Simulation summary

Au4 Bi1 Pd4 (#139) by DFT-r2SCAN => mean Bader basin volume V_Bader of Pd 16.1 Å3, mean Bader basin volume V_Bader of Au 17.9 Å3, mean Bader basin volume V_Bader of Bi 18.4 Å3
Zr6Co16Si7 (Fm-3m) by DFT-r2SCAN => mean Bader basin volume V_Bader of Zr 14.1 Å3, mean Bader basin volume V_Bader of Co 12.2 Å3, mean Bader basin volume V_Bader of Si 12.7 Å3